First-principles data

We ran DFT (PBEsol) on a nanosheet of NaGaSSe (on the lattice of InGaSSe) and found that its mean distance to the nearest neighbour is 2.577 Å, its height between the outermost atoms is 5.783 Å and its mean distance from the Na site to its 4 nearest neighbours is 2.768 Å.
We ran DFT (PBE) on V4CP2 (P-62m) (-4.5% uniaxial strain along [11-20], other dimensions held) and found that its mean distance to the nearest neighbour is 2.098 Å, its shortest distance from C to its first shell of neighbours is 1.971 Å and its longest distance from C to its first shell of neighbours is 2.080 Å.
We ran DFT (PBEsol) on InBiTe (P3m1) (on the lattice of InBiSe) and found that its mean distance to the nearest neighbour is 2.977 Å and its mean distance from the Te site to its 6 nearest neighbours is 3.037 Å.
When ordered W₀.₂Mo₀.₈ (Fmmm) (+3.6% shear strain between [001] and [010]) is calculated with DFT (PBEsol), the mean distance to the nearest neighbour is 2.712 Å, the shortest distance from W to its first shell of neighbours is 2.719 Å and the longest distance from W to its first shell of neighbours is 2.723 Å.